compound  system  theory  remark  CBM depth below vacuum [eV]
Hf2TiS6  sheet, +1.5% biaxial strain in its plane  TPSS  -  5.55
W2MoS5Se  sheet, +1% uniaxial strain along a shortest lattice vector, other dimensions held  PBE  doubtful  4.12
molybdenum(IV) telluride (MoTe2)  sheet, -1.2% biaxial strain in its plane  LDA  -  3.89
CdI2  sheet  PBE  -  3.94